Simulation summary

Q: What does r²SCAN give for the bound Ar–vacancy pair, with the vacancy on the Sc site, in ScAl [Pm3̄m] (Ar adjacent to 8 Al and 6 Sc)?
A: The ħω_min of the three Ar normal modes (frozen host) is 18 meV, the ħω_2 of Ar in the frozen host (ω_1 ≤ ω_2 ≤ ω_3) is 19 meV and the highest of the three localised-mode energies of argon (frozen host) is 20 meV.